With HSE06@PBE, we obtain for MgGa2GeN4 [Pmm2, #25] a theoretical direct gap Eg,dir of 2.388 eV.